DFT results

r²SCAN run on In₃Se₂ (space group R3̄m, #166), (0001) facet (remark: on (0001), next to In) finished: energy barrier for H₂O dissociation from the molecularly adsorbed state (r²SCAN) = 1.63 eV, kinetic barrier to dissociative adsorption of H₂O gas with the r2SCAN meta-GGA = 1.27 eV, E_FS(H₂O dissociation, adjacent fragments, r²SCAN) = 0.15 eV, r2SCAN transition-state energy for H₂O dissociation = 1.265 eV
r²SCAN run on RuGe₂ (space group C2/m, #12), (201̄) facet (remark: on (20−1), next to Ge) finished: energy barrier for H₂O dissociation from the molecularly adsorbed state (r²SCAN) = 0.46 eV, kinetic barrier to dissociative adsorption of H₂O gas with the r2SCAN meta-GGA = 0.20 eV, E_FS(H₂O dissociation, adjacent fragments, r²SCAN) = -0.54 eV, r2SCAN transition-state energy for H₂O dissociation = 0.199 eV
r²SCAN run on Ti₄Fe (space group I4/m, #87), (110) facet (remark: on (110), next to Ti) finished: energy barrier for H₂O dissociation from the molecularly adsorbed state (r²SCAN) = 0.17 eV, E_FS(H₂O dissociation, adjacent fragments, r²SCAN) = -2.84 eV, r2SCAN transition-state energy for H₂O dissociation = -0.749 eV
r²SCAN run on face-centered cubic Pd, (111) facet (remark: on (111)) finished: energy barrier for H₂O dissociation from the molecularly adsorbed state (r²SCAN) = 1.19 eV, kinetic barrier to dissociative adsorption of H₂O gas with the r2SCAN meta-GGA = 0.83 eV, E_FS(H₂O dissociation, adjacent fragments, r²SCAN) = 0.22 eV, r2SCAN transition-state energy for H₂O dissociation = 0.829 eV
r²SCAN run on BaRuB (space group P4/nmm), (001) surface (remark: on (001), nearest to Ba) finished: energy barrier for H₂O dissociation from the molecularly adsorbed state (r²SCAN) = 0.40 eV, E_FS(H₂O dissociation, adjacent fragments, r²SCAN) = -2.87 eV, r2SCAN transition-state energy for H₂O dissociation = -0.255 eV
r²SCAN run on Sc₇As₂Te₂ (space group Imm2, #44), (010) facet (remark: on the Sc side of (010), next to Sc) finished: energy barrier for H₂O dissociation from the molecularly adsorbed state (r²SCAN) = 0.26 eV, E_FS(H₂O dissociation, adjacent fragments, r²SCAN) = -4.18 eV
r²SCAN run on G-phase Nb₆Co₁₆Ge₇, (110) facet (remark: on the Co side of (110), O next to Nb, H to Co and Nb) finished: energy barrier for H₂O dissociation from the molecularly adsorbed state (r²SCAN) = 0.29 eV, E_FS(H₂O dissociation, adjacent fragments, r²SCAN) = -1.51 eV, r2SCAN transition-state energy for H₂O dissociation = -0.634 eV
r²SCAN run on TbCoGe (space group Pnma), (101) surface (remark: on (101), O next to Tb, H to Co and Tb) finished: energy barrier for H₂O dissociation from the molecularly adsorbed state (r²SCAN) = 0.08 eV